DFT results

rubidium nitride RbN (space group Immm) by r²SCAN+rVV10 → enthalpy of formation -0.13 eV/atom
MnFe$_{3}$In$_{3}$GaO$_{12}$ (space group Cmcm) by r²SCAN+U → mass per unit volume 5.99 g/cm^3, formation energy ΔE$_{cp}$ relative to the most competing phases 36 meV/atom
Ti-Ir-Cu compound Ti$_{6}$IrCu (space group Pmna) by r2SCAN → V/N 15.6 Å³/atom
La$_{3}$Mg$_{4}$Sb$_{5}$O$_{21}$ (space group C2) by r²SCAN+U → shear modulus 93 GPa, elastic modulus 233 GPa